Calculated properties

| Crystal | Case | Functional | Remark | Result |
|---|---|---|---|---|
| non-crystalline Ga-Zn oxide of metal composition Ga:Zn = 2:1 | Zn atom (bonded to 4 O; 3.31 Å from the defect) at interstitial H (charge -1; as a hydroxyl; nearest metals Ga at 2.4 Å, Zn at 2.6 Å, Zn at 2.7 Å, Zn at 3.1 Å and Ga at 3.2 Å) | HSE06 on r2SCAN geometries | such values missed their lab check; a learned potential made the glass; metals trap two of the electrons | quadrupole coupling C_Q of ⁶⁷Zn -31.1 MHz |
| amorphous indium gallium zinc oxide with an atomic ratio of In:Ga:Zn = 1:3:6 | Zn atom (bonded to 4 O; 3.57 Å from the defect) at an O vacancy holding one H (charge +1; as H on metal; the missing O was bonded to 1 Ga and 3 Zn; nearest metals Zn at 1.8 Å, Zn at 1.8 Å, Zn at 2.7 Å, Zn at 2.9 Å and Ga at 2.9 Å) | r²SCAN | such values missed their lab check; a learned potential made the glass; includes a lasting rearrangement of the glass | quadrupole coupling C_Q of ⁶⁷Zn -16.7 MHz; field-gradient asymmetry η 0.88 |
| non-crystalline In-Zn oxide of metal composition In:Zn = 1:5 | Zn atom (bonded to 3 O and 1 H; to 4 O without the defect; 1.68 Å from the defect) at interstitial H (charge -1; as H on metal; nearest metals Zn at 1.7 Å, Zn at 1.7 Å, Zn at 2.6 Å, In at 2.6 Å and In at 3.3 Å) | HSE06 on r2SCAN geometries | such values missed their lab check; a learned potential made the glass; usually not the lowest form at this charge | quadrupole coupling C_Q of ⁶⁷Zn 10.2 MHz |
| non-crystalline In-Zn oxide of metal composition In:Zn = 1:3 | Zn atom (bonded to 4 O; 3.91 Å from the defect) at an O vacancy holding one H (charge +1; as H on metal; the missing O was bonded to 1 In and 3 Zn; nearest metals In at 1.8 Å, Zn at 2.1 Å, Zn at 2.2 Å, Zn at 2.2 Å and In at 3.3 Å) | r²SCAN | such values missed their lab check; a learned potential made the glass | quadrupole coupling C_Q of ⁶⁷Zn 16.3 MHz; field-gradient asymmetry η 0.40 |
| non-crystalline In-Zn oxide of metal composition In:Zn = 1:2 | Zn atom (bonded to 4 O; 3.05 Å from the defect) at an O vacancy (charge +2; the missing O was bonded to 1 In and 3 Zn; nearest metals Zn at 2.5 Å, In at 2.8 Å, Zn at 2.9 Å, Zn at 3.0 Å and Zn at 3.1 Å) | r²SCAN | such values missed their lab check; a learned potential made the glass | quadrupole coupling C_Q of ⁶⁷Zn 18.1 MHz; field-gradient asymmetry η 0.28 |
| non-crystalline Ga-Zn oxide of metal composition Ga:Zn = 1:1 | Zn atom (bonded to 4 O; to 5 O without the defect; 2.06 Å from the defect) at an O vacancy (charge +2; the missing O was bonded to 2 Ga and 1 Zn; nearest metals Zn at 2.1 Å, Ga at 2.1 Å, Ga at 2.5 Å, Ga at 3.1 Å and Ga at 3.7 Å) | LAK on r2SCAN geometries | such values missed their lab check; a learned potential made the glass; includes a lasting rearrangement of the glass | quadrupole coupling C_Q of ⁶⁷Zn 19.2 MHz |
| amorphous Ga-Zn oxide (Ga:Zn = 1:5) | Zn atom (bonded to 4 O; 3.98 Å from the defect) at an O vacancy holding two H (charge 0; as two H on metals; the missing O was bonded to 4 Zn; nearest metals Zn at 2.0 Å, Zn at 2.1 Å, Zn at 2.4 Å, Zn at 2.8 Å and Zn at 2.9 Å) | HSE06 on r2SCAN geometries | such values missed their lab check; a learned potential made the glass; includes a lasting rearrangement of the glass | quadrupole coupling C_Q of ⁶⁷Zn -18.4 MHz |
| non-crystalline In-Zn oxide of metal composition In:Zn = 2:1 | Zn atom (bonded to 5 O; 3.78 Å from the defect) at interstitial H (charge +1; as a hydroxyl; nearest metals Zn at 2.3 Å, Zn at 2.4 Å, In at 2.7 Å, Zn at 2.9 Å and In at 2.9 Å) | r²SCAN | such values missed their lab check; a learned potential made the glass | quadrupole coupling C_Q of ⁶⁷Zn -18.5 MHz; field-gradient asymmetry η 0.80 |
| amorphous indium gallium zinc oxide with an atomic ratio of In:Ga:Zn = 5:1:6 | Zn atom (bonded to 4 O; 2.43 Å from the defect) at interstitial H (charge +1; as a hydroxyl; nearest metals Zn at 2.4 Å, Zn at 2.4 Å, In at 2.6 Å, Ga at 2.7 Å and In at 2.9 Å) | LAK on r2SCAN geometries | such values missed their lab check; a learned potential made the glass; the sign means little, as η is near 1 | quadrupole coupling C_Q of ⁶⁷Zn 13.6 MHz |
| amorphous indium gallium zinc oxide with an atomic ratio of In:Ga:Zn = 2:1:3 | Zn atom (neighbours O at 1.92, 1.96 and 1.99 Å; H at 1.65 Å; nearest metal Zn at 2.59 Å; 1.65 Å from the defect) at interstitial H (charge -1; as H on metal; nearest metals Zn at 1.6 Å, Zn at 1.7 Å, Ga at 2.5 Å, Zn at 2.5 Å and Ga at 3.0 Å) | HSE06 on r2SCAN geometries | such values missed their lab check; a learned potential made the glass; usually not the lowest form at this charge | quadrupole coupling C_Q of ⁶⁷Zn 18.9 MHz; field-gradient asymmetry η 0.44 |
| amorphous Ga-Zn oxide (Ga:Zn = 1:2) | Zn atom (bonded to 4 O; 3.44 Å from the defect) at interstitial H (charge -1; as a hydroxyl; nearest metals Ga at 2.3 Å, Zn at 2.4 Å, Ga at 2.6 Å, Ga at 2.7 Å and Zn at 2.8 Å) | r²SCAN | such values missed their lab check; a learned potential made the glass; it may ionize in a larger cell; metals trap two of the electrons, and in HSE06 such forms are almost never as stable as charge +1 | quadrupole coupling C_Q of ⁶⁷Zn 18.0 MHz; field-gradient asymmetry η 0.15 |
| amorphous indium gallium zinc oxide with an atomic ratio of In:Ga:Zn = 2:1:1 | Zn atom (bonded to 4 O; 2.62 Å from the defect) at interstitial H (charge -1; as a hydroxyl; nearest metals Zn at 2.6 Å, In at 2.7 Å, In at 3.0 Å, In at 3.1 Å and In at 3.1 Å) | LAK on r2SCAN geometries | such values missed their lab check; a learned potential made the glass; metals trap two of the electrons, and in HSE06 such forms are almost never as stable as charge +1; includes a lasting rearrangement of the glass | quadrupole coupling C_Q of ⁶⁷Zn 18.5 MHz |